r2SCAN predicts that Ca<sub>3</sub>HgC<sub>2</sub> (space group P4/mmm) has a formation energy of -0.30 eV per atom.
vdW-DF3-opt2 gives NaLiS (space group P4/nmm) a formation energy of -1.30 eV per atom.
PBEsol gives Nb<sub>3</sub>Re (space group Immm) a volumetric mass density of 11.62 g cm⁻³ and a N(E<sub>F</sub>) of 0.55 per eV per atom.
r2SCAN gives RbTeO3 (space group Fm-3m) a m<sub>e</sub>* of 0.21 m_e.
r2SCAN+rVV10 gives BiHfCl6 (space group P-1) a highest nuclear quadrupole resonance frequency of ²⁰⁹Bi of 259.0 MHz.
r2SCAN predicts that WI2F6 (space group C2/m) has a spectral bandwidth of optical hyperbolicity of 1.68 eV, a C* value in CIELAB colour space of 29, a L* of 36, an a* (CIE 1976 L*a*b*) of 29, a b* of -5 and an integrated solar absorptance A<sub>sol</sub> of an optically flat surface of 74 %.
HSE06 gives Sc2(CO3)F4 (space group Amm2) a formation energy of -3.27 eV per atom.
r2SCAN predicts that Ta2Se3 (space group P21/m) has a cell volume per atom of 20.3 A^3/atom.